Calculated properties

Calculations on CsGeIr (space group #129) with PBE yield a theoretical density of 5.90 g cm⁻³, a decomposition energy ΔEd (compound minus competing phases) of -67 meV/atom, a cohesive energy of 4.19 eV per atom and a Fermi-level density of states of 0.31 per eV per atom.